First-principles data

HISS gives a (10-11)-oriented slab of Mg<sub>2</sub>LaAs<sub>2</sub> (about 10 Å thick (on the ordered crystal's own axes), with Bi for the outermost As) an E<sub>vac</sub> − E<sub>F</sub> of 4.60 eV.

r2SCAN+rVV10 predicts that the neutral point defect Vac<sub>In</sub> (site 5 of 5) in NiAg<sub>8</sub>In<sub>5</sub> (Pm) (28-atom cell, from the pure elements) has a formation energy of 0.82 eV.

SevenNet-l3i5 (machine-learned potential) gives the neutral point defect Vac<sub>Ru</sub> in RuPt<sub>2</sub> (I4/mmm) (27-atom cell, Ru-rich) a formation energy of 0.65 eV.

PET-OMAD-S (machine-learned potential) gives the neutral point defect Vac<sub>Pt</sub> in PtCu<sub>2</sub>Al (I-4m2) (32-atom cell, from the pure elements) a formation energy of 2.35 eV.

N12 predicts that a neutral Zr interstitial in Pt3ZrTeSe7 (P3m1) (36-atom cell) has a density of states within about 0.4 eV of the Fermi energy of 0.391 states/eV per atom.

r2SCAN+SOC predicts that the (10-10) surface of La3CSb (P63/mmc) (6.0 Å film) has an E<sub>vac</sub> − E<sub>F</sub> of 2.87 eV.

MS1 gives lutetium tantalate (C2/m) (remark: doubtful: it includes the strain energy of another functional's geometry) a formation enthalpy of -3.27 eV per atom.

r2SCAN predicts that YBiV<sub>2</sub>O<sub>8</sub>(100) (I-4m2) (3.6 Å film) has an E<sub>surf</sub> of 0.57 J/m2.

MS0 predicts that TiRu<sub>3</sub>Al<sub>2</sub>(11-20) (P-3m1) (8.5 Å film) (remark: doubtful: it includes the strain energy of another functional's geometry) has an E<sub>surf</sub> of 2.66 J/m2.

PBEsol gives the (110) surface of Sc4CoNi3 (P4/mmm) (8.8 Å film) an E<sub>vac</sub> − E<sub>F</sub> of 3.66 eV.

r2SCAN+rVV10 gives Bi2SbGaTe6 (Pm) an average interlayer distance d of 10.36 Å.

PBEsol gives La<sub>3</sub>B<sub>2</sub>N<sub>4</sub> (Immm) a formation enthalpy of -1.42 eV per atom.

PBEsol gives the point defect Nb<sub>Al</sub> in aluminum nitride (1 in 24) (remark: doubtful: differences from other cells or methods may come from unequal k-meshes, smearings or other settings) a max. atomic spin moment m<sub>s</sub> of 0.859 μ_B.

PET-OMat-S (machine-learned potential) gives a neutral Mo-on-V antisite in Ti2VMo5 (I4/mmm) (32-atom cell, from the pure elements) a formation energy of -0.17 eV.

LDA gives C15 TiCo<sub>2</sub> a density of states within about 0.4 eV of the Fermi energy of 1.402 states/eV per atom.

PBEsol predicts that In<sub>3</sub>AlN<sub>3</sub>As (Pm) has a density of states within about 0.4 eV of the Fermi energy of 0.156 states/eV per atom.